Computed values

[r²SCAN] MgIr2Ga2 [P4/mbm], at 1.5 GPa: ΔV/V_0 = -0.802 %
[r²SCAN] Sr₂Ag₂PSb [P6̄m2], at p = 2 GPa: ΔV/V_0 = -3.694 %
[HSE06+D3] InS [P6₃/mmc], at p = 4 GPa: ΔV/V_0 = -10.63 %
[HSE06] Cu₂InGaS₄ [I4̄2m], at p = 1.5 GPa: ΔV/V_0 = -2.614 %
[r2SCAN+rVV10] Sn₂Si₅C₄Ge₃ [R3m], at p = 1 GPa: ΔV/V_0 = -1.748 %
[HSE06] LaAgTiO4 [P4/nmm], at 9 GPa: ΔV/V_0 = -5.971 %
[r²SCAN] Fe₄Pt₅Ni [P4/mmm], at p = 6 GPa: ΔV/V_0 = -2.477 %
[r²SCAN] Ti₅Pt₄NiGe₅ [R3m], at p = 1.5 GPa: ΔV/V_0 = -0.888 %
[r²SCAN] HfZr₆N₇ [R3̄m], at p = 9 GPa: ΔV/V_0 = -3.118 %
[PBEsol] Mn2Cu9Sb [P4/mmm], at 3 GPa: ΔV/V_0 = -2.056 %
[HSE06] Na₂AgTlF₆ [R3], at p = 7.5 GPa: ΔV/V_0 = -14.12 %
[r2SCAN+rVV10] Sn₂GeS₆ [R3̄], at p = 1 GPa: ΔV/V_0 = -3.126 %
[r²SCAN] Nb₅Ni₂ [I4/mmm], at p = 8 GPa: ΔV/V_0 = -3.853 %
[PBEsol] CoCuO₄ [I4₁md], at p = 8 GPa: ΔV/V_0 = -3.514 %
[r²SCAN] CePtSi [I4₁md], at p = 4.5 GPa: ΔV/V_0 = -3.256 %
[r²SCAN] MoRuIrO₆ [P3̄m1], at p = 2 GPa: ΔV/V_0 = -0.649 %